Computed values

We ran BEEF-vdW on AuGaTe2 (space group I-42d) and found that its formation energy is -0.2 eV/atom.
We ran DFT-PBEsol on InGaBAlP4 (space group Pm) (-3.6% uniaxial strain along [001]) and found that its lowest optical phonon at the zone centre (negative if imaginary) is 58.36 cm⁻¹.
When VZr2 (space group P6/mmm) is calculated with DFT-HSE06, the computed band gap is 0.0 eV.
We ran DFT-r2SCAN on TaWMo2C4 (space group P2/m) and found that its density of states within about 0.2 eV of the Fermi level is 0.502 states/eV per atom.